First-principles data

| crystal | system | functional | remark | O K-edge absorption onset at a cross section of 0.25 Mb [eV] | centroid energy of the O K-edge absorption spectrum between 528 and 548 eV [eV] | position of the 1st of 2 absorption peaks at the O K edge [eV] | energy of the 2nd of 2 peaks in the O K-edge XANES [eV] |
|---|---|---|---|---|---|---|---|
| reduced-density amorphous InGaZnO4 (ρ = 4.75 g cm⁻³) | O atom (neighbours In at 2.00 Å (which has 5 O), In at 2.07 Å (6 O), In at 2.09 Å (5 O)), defect-free, quenched sample 5, 1 eV broadening, energy scale calibrated to ZnO's measured peak | LAK with a full core hole on r2SCAN geometries | such values missed their lab check; a learned potential made the glass | 531.53 | 538.50 | 534.1 | 540.1 |